The cell's unreacted O-H bonds (6, held in place) around the step O-SiH3* + H2O → O-SiH2(OH)* + H2 (earlier: SiH3(NiPr2) binds at O-H and loses NiPr2 as HNiPr2) on low-cristobalite SiO$_{2}$(101) (single-silanol coverage: 4.9 nm⁻²) (supercell cross-section 1.6 nm²) was studied in PBEsol Born charges (remark: not checked against measurements; rough, from few k-points), where its summed infrared intensity of their stretches (before the step, field normal to the surface) equals 37 km/mol.
a single Ta adatom on Cu(100) was studied in transition-state theory on PBEsol with r2SCAN+rVV10's prefactor (remark: the same calculation in r2SCAN+rVV10 missed its lab check on barriers; functionals disagree on its spin; the prefactor is assumed, and may be tenfold off), where its rate per path of exchange with a surface atom (25 °C) equals 600 s⁻¹, its rate per path of exchange with a surface atom (100 °C) equals 51000 s⁻¹, its rate per path of exchange with a surface atom (250 °C) equals 8.1e+06 s⁻¹ and its rate per path of exchange with a surface atom (400 °C) equals 1.3e+08 s⁻¹.
Within ωB97M-V//ωB97X-D3(BJ), gaseous Hf(MeCp)Me⁻ (anion of: methyl(methylcyclopentadienyl)hafnium) is found to have a ground-state spin multiplicity of 2.
An N atom (bonded to 2 H and C) of gaseous methylamine (MeNH2) (free gas-phase molecule) was studied in HSE06 ΔSCF on r2SCAN+rVV10 geometries, where its core-level N 1s binding energy (from the vacuum level, calibrated to one measured line) equals 405.11 eV and its core-level N 1s binding-energy shift (relative to N bonded to 3 H in gaseous NH3) equals -0.41 eV.
Within harmonic transition-state theory on rev-vdW-DF2, the surface dissociation step CH$_{3}$NCCH* + * → CH$_{2}$NCCH* + H* on Al/Co-terminated CoAl(110) (remark: this method missed its lab check on barriers) is found to have a log10 of the forward rate constant in s⁻¹ (200 °C) of 7.1, a log10 of the forward rate constant in s⁻¹ (300 °C) of 8.1, a log10 of the forward rate constant in s⁻¹ (400 °C) of 8.9 and a log10 of the backward rate constant in s⁻¹ (300 °C, per site at unit coverages) of 5.5.
Within r2SCAN on HSE06 geometries, a Ti$_{\mathrm{i}}$ center in wurtzite GaN (charge +2, spin 1, about C3v symmetry, nucleus: Ti with 6 N at 2.12 to 2.34 Å and 6 Ga at 2.34 to 2.65 Å, part of the defect and with the most spin) is found to have a net spin on the atom (in its Voronoi cell) of 1.395 electrons.
Within transition-state theory on r2SCAN+rVV10, a single Rh adatom on 0.25 ML I/Rh(111) (remark: not checked against measurements; the program warned about an electronic state; the slab's magnetism may be an artefact; the added element's arrangement is assumed; the prefactor is assumed, and may be tenfold off) is found to have a rate per path of hopping in the easiest direction (25 °C) of 4.5e+06 s⁻¹, a rate per path of hopping in the easiest direction (100 °C) of 9.7e+07 s⁻¹, a rate per path of hopping in the easiest direction (250 °C) of 3.5e+09 s⁻¹ and a rate per path of hopping in the easiest direction (400 °C) of 2.7e+10 s⁻¹.
Within HSE06 on r2SCAN geometries, 3C-SiC (space group F-43m) doped with 1.8×10²¹ cm⁻³ Al occupying 3.7% of the Si sites (neutral dopants arranged periodically, fixed undoped r2SCAN cell, without spin-orbit interaction) (remark: not checked against measurements) is found to have a shift of the valence band edge on doping (aligned at the host's cores) of 0.197 eV, a spectral weight kept by the valence band edge of 87 %, a share of the valence band edge on Al of 3.3 %, a shift of the conduction band edge on doping (aligned at the host's cores) of 0.084 eV, a spectral weight kept by the conduction band edge of 100 % and a share of the conduction band edge on Al of 1.8 %.
substitutional F_O defect at the (100) 180° domain wall of Pca2_1 Hf$_{0.5}$Zr$_{0.5}$O$_{2}$ (with the tetragonal pattern reversed and the polar layers in register, cations ordered in planes that alternate along c, charge +1, defect at (0.25, 0.75, 0.25) of the non-polar parent's cell, 3-fold O site, one defect per 51 Å² of wall, wall moving with oxygen crossing the cation plane) was studied in HSE06 on r2SCAN+rVV10 geometries (remark: not checked against measurements; uncorrected for its images' field, which can attract the wall), where its barrier for the wall to step through the defect (easier direction) equals 0.002 eV, its barrier for the wall to step through the defect (harder direction) equals 0.299 eV, its highest overall climb for the wall to pass the defect (easier direction) equals 0.432 eV and its highest overall climb for the wall to pass the defect (harder direction) equals 0.446 eV.
Within ωB97M-V//ωB97X-D3(BJ), gaseous ZrCl(OEt)⁻ (anion of: chloro(ethoxo)zirconium) is found to have a ground-state spin multiplicity of 2.
the fcc Cu(111) / L10 TiAl(101) junction (from bottom to top, interface supercell of 18:7 surface cells, strain no more than 1%, close-packed rows 19° off those of the crystal before) was studied in r2SCAN + Landauer transport (remark: this method missed its lab check on sharp joins of pure metals; an idealized interface; may not be converged; its magnetic state is unsure), where its specific resistance of one spin channel alone (spin up) equals 3.20 fΩ m² and its specific resistance of one spin channel alone (spin down) equals 3.06 fΩ m².
the aqueous conversion of [Mn(HO2)2(H2O)4]⁺ (octahedral, quintet, ligand bound by 2 O, protonated at O ×2) to [Mn(HO2)(H2O2)(OH)(H2O)3]⁺ (octahedral, quintet, ligand bound by 1 O and 1 OH, protonated at O ×2 and coordinated O) (balanced by liquid water; ligand, in any protonation state: peroxide) was studied in PBE0-D3(BJ)/SMD//B3LYP-D4 with no outer waters (remark: not checked against measurements), where its standard Gibbs energy change at 25 °C equals 16.7 kJ/mol.
the aqueous equilibrium [HfF5(H2O)2]⁻ + F⁻ ⇌ [HfF6]²⁻ + 2 H2O was studied in ωB97M-V/SMD//B3LYP-D4 with 12 explicit outer waters (remark: this method missed its lab check; the method's mean absolute error on like measurements is 1.8 log units), where its log10 of the binding constant at 25 °C equals 2.1 and its standard Gibbs energy of reaction at 25 °C equals -11.8 kJ/mol.
Within transition-state theory on optB88-vdW//r2SCAN+rVV10 (no better than guessing on published processes), the initial uptake of RuO4 after the inhibitor aniline (100 Pa; a full layer wherever it stays) on bare Ru(0001) vs. a-SiO$_{2}$ (4.1 OH/nm²) (partial pressure of the precursor: 10 Pa) (remark: r2SCAN+rVV10 missed its lab check on sticking probabilities; first steps on ideal surfaces, not a film's selectivity; one patch of a glass that a learned potential made; the limits are for a further step that takes 1 s or no time; the slab has a lower form; this approach missed its lab check on selectivity; uptake on Ru(0001) may be too high) is found to have a lower limit of log10 of the uptake rate on Ru(0001) over that on SiO2 (150 °C) of 10.1, a lower limit of log10 of the uptake rate on Ru(0001) over that on SiO2 (250 °C) of 9.0, a lower limit of log10 of the uptake rate on Ru(0001) over that on SiO2 (350 °C) of 8.2, a upper limit of log10 of the uptake rate on Ru(0001) over that on SiO2 (150 °C) of 22.2, a upper limit of log10 of the uptake rate on Ru(0001) over that on SiO2 (250 °C) of 21.1 and a upper limit of log10 of the uptake rate on Ru(0001) over that on SiO2 (350 °C) of 20.3.
the gas-phase reaction Si(CH2Ph)F3 → SiF3 + CH2Ph was studied in PBE0-D3(BJ), where its Si-C distance to the leaving ligand in the reactant equals 1.840 Å, its total Wiberg-Mayer bond order to the leaving ligand equals 0.83, its relaxed force constant of the bond that breaks equals 313 N/m, its Bader charge on the leaving ligand in the reactant equals -0.66 e and its electronic dissociation energy to unrelaxed fragments equals 416 kJ/mol.
Within r2SCAN, In+Nb co-substituted ZrO$_{2}$ with the tetragonal P42/nmc structure (cation-site fractions: 12.5% In, 12.5% Nb) (fully relaxed, single Zr$_{24}$In$_{4}$Nb$_{4}$O$_{64}$ SQS) (remark: the same calculation in r2SCAN+rVV10 missed its lab check) is found to have an energy relative to the polar Pca21 phase of 18.2 meV per formula unit.
Within rev-vdW-DF2//r2SCAN+rVV10, the reaction Y* + 3 F* + Hhfac(g) → Y vacancy + YF2(hfac)(g) + HF(g) at a top Y atom (originally bonded to 8 F) on (010) surface of YF$_{3}$ (1.66 nm^2 surface supercell) (remark: r2SCAN+rVV10 missed its lab check on which materials etch) is found to have an overall reaction energy per atom removed of 4.87 eV.
Within LAK with a full core hole on r2SCAN geometries, an O atom (neighbours In at 2.07 Å (which has 5 O), In at 2.14 Å (6 O), In at 2.17 Å (6 O)) in amorphous InGaZnO4 (defect-free, quenched sample 8, 1 eV broadening, energy scale calibrated to ZnO's measured peak) (remark: such values missed their lab check; a learned potential made the glass) is found to have an onset of the O K-edge absorption (where the cross-section reaches 0.25 Mb) of 531.22 eV, a centroid of the O K-edge absorption (over 528 to 548 eV) of 538.11 eV, a peak energy of the O K-edge absorption (1st of 2 peaks) of 533.0 eV and a peak energy of the O K-edge absorption (2nd of 2 peaks) of 537.7 eV.
Within ωB97M-V/C-PCM//B3LYP-D4, the aqueous cleavage of the Si-Ge bond of SiH(SiH3)2-GeH3 (a cluster model of SiGe) by OH⁻ (3 further explicit waters, etchant at 1 mol/L, an alternative to the lowest path found, direct path with no adduct) (remark: this method missed its lab check; ωB97M-V's barriers for Ge and SiGe are far above those from measured etch rates) is found to have a Gibbs energy barrier at 25 °C (largest rise from the reactants or any minimum reached first) of 61.2 kJ/mol.
Within r2SCAN+rVV10, the reaction Hf(NMe2)4 → Hf(NMe2)3* + NMe2* (Hf(NMe2)4 = tetrakis(dimethylamido)hafnium) at a full inhibitor layer of acetylacetone (enol) (bound by Hacac → C5H7O2* + ½ H2; 3.3 per nm²), less one molecule per cell, on bare Mo(110) (1.54 nm² cell) (remark: not checked against measurements; an unconfirmed saddle) is found to have a transition-state energy (relative to the separated reactants) of 0.36 eV, an activation barrier (from the adsorbed state) of 1.19 eV and a shift of the transition-state energy by the inhibitor (inhibited less uninhibited surface, each at its best site) of 3.56 eV.
Within rev-vdW-DF2, the band of the rock of SiH3 bonded to Ge (4 modes per cell) at the reacting site after the step Si2H6(g) → SiH3* + SiH3* (at the two atoms of one dimer (bare Ge and bare Ge)) on otherwise H-covered Si(001)-2×1 (2.4 nm² cell) (remark: not checked against measurements; the product may have lower forms) is found to have an infrared intensity (per cell, field normal to the surface) of 0.7 km/mol.
An In atom (bonded to 5 O at 2.05 to 2.23 Å) in amorphous In-Ga-Zn oxide (In:Ga:Zn = 4:1:1) (defect-free, quenched sample 3) was studied in r2SCAN (remark: such values missed their lab check, which had only other elements; a learned potential made the glass; the sign means little, as η is near 1), where its quadrupole coupling C_Q of ¹¹⁵In equals 209 MHz and its field-gradient asymmetry η equals 0.97.
Within HSE06, In and Y co-doped wurtzite AlN (8.33% and 8.33% of cation sites, respectively) (single-domain, fully relaxed Al$_{40}$In$_{4}$Y$_{4}$N$_{48}$ supercell, one special quasi-random structure) (remark: not checked against measurements) is found to have a piezoelectric constant e33 of 1.56 C/m², a piezoelectric constant e31 of -0.63 C/m², a piezoelectric constant e15 of -0.37 C/m² and a piezoelectric constant e31,f of a clamped film of -1.17 C/m².
Within r2SCAN on r2SCAN+rVV10 geometries, the reaction Si-N + CH3OH → Si-OCH3 + H-N of one molecule with one Si-N bond in hydrogenated amorphous silicon nitride (SiN:H) with 20% H (modelled as Si44N62H26) (at one 1.76 Å bond picked as typical, with the attacked Si bonded to 4 N, and the leaving N to 3 Si at angles of 120° and 122° to the bond) (remark: not checked against measurements; the glass is a bond-switching model; other bonds change too; includes a lasting rearrangement of the glass) is found to have an energy of the molecule beside the bond before it reacts (relative to the free gas and the empty glass) of 1.05 eV.
Within rev-vdW-DF2, AlH$_{3}$ (R$\bar{3}$c, #167) is found to have a shortest Al-Al distance of 3.233 Å, a shortest Al-H distance of 1.721 Å and a shortest H-H distance of 2.425 Å.
Within PBEsol on r2SCAN+rVV10 geometries, a free-standing (111) slab of monoclinic (P21/c) Hf$_{0.5}$Zr$_{0.5}$O$_{2}$ with 5 cation layers (layered Hf/Zr ordering, 3 adsorbed NH$_{3}$ per face, 49 Å² surface cell) (remark: not checked against measurements; sensitive to the arrangement of H) is found to have a magnitude of the difference between its faces' vacuum levels of 0.57 eV.
near-interfacial V_O defect containing 2 added H atoms, a-HfO$_{2}$ on a-In$_{2}$O$_{3}$ (6.5 Å into the a-In$_{2}$O$_{3}$ from interface 1) was studied in HISS (remark: one site in one model; a lower structure may be missing; includes a wider rearrangement of the stack; not checked against measurements), where its binding energy (positive if bound) relative to 2 free H atoms (charge +2 before and after) equals 5.80 eV.
An O atom (bonded to 3 Zn; 3.27 Å from the defect) at an O vacancy (charge +2; the missing O was bonded to 1 Ga and 3 Zn; nearest metals Ga at 2.1 Å, Zn at 2.4 Å, Zn at 2.4 Å, Zn at 2.6 Å and Zn at 2.9 Å) in amorphous In-Ga-Zn oxide (In:Ga:Zn = 1:3:6) was studied in HSE06 on r2SCAN geometries (remark: such values missed their lab check; a learned potential made the glass; includes a lasting rearrangement of the glass), where its quadrupole coupling C_Q of ¹⁷O equals 5.35 MHz.
the asymmetric 75° grain boundary (1 -4 2)/(-1 0 6) in L10 TiAl was studied in r2SCAN (remark: not checked against measurements; sensitive to the k-points), where its grain boundary energy equals 1.33 J/m².
Within r2SCAN with semicore states, an O atom (bonded to 3 In and 1 Zn at 2.07 to 2.24 Å) in a-In-Zn-O (cation ratio In:Zn = 1:3) (melt-quench model no. 1, without defects) (remark: such values missed their lab check; a learned potential made the glass) is found to have a quadrupole coupling C_Q of ¹⁷O of 4.30 MHz.
Within transition-state theory on rev-vdW-DF2//r2SCAN+rVV10, RuO4 adsorbed on F-terminated amorphous HfO$_{2}$ (6.7 F nm⁻²) (simulation cell cross-section 1.19 nm²) (remark: not checked against measurements; one patch of a glass that a learned potential made; the slab has a lower form) is found to have a Arrhenius activation energy of molecular desorption (250 °C) of 0.65 eV, a log10 of the rate constant of molecular desorption in s⁻¹ (150 °C) of 8.1, a log10 of the rate constant of molecular desorption in s⁻¹ (250 °C) of 9.6, a log10 of the rate constant of molecular desorption in s⁻¹ (350 °C) of 10.6 and a log10 of the rate constant of molecular desorption in s⁻¹ (450 °C) of 11.3.
Within r2SCAN, the 13 non-hydroxyl O atoms (those within 4 Å of the defect) at interstitial H (charge -1; as a hydroxyl; nearest metals Ga at 2.5 Å, In at 2.6 Å, Ga at 2.7 Å, Ga at 3.0 Å and Ga at 3.1 Å) in a-In-Ga-O (cation ratio In:Ga = 1:5) (remark: not checked against measurements; a learned potential made the glass; metals trap two of the electrons, and in HSE06 such forms are almost never as stable as charge +1; without the cell's charged background, about 0.2 eV higher per unit of positive charge) is found to have a mean initial-state O 1s binding-energy shift (relative to the same atoms without the defect) of -0.12 eV.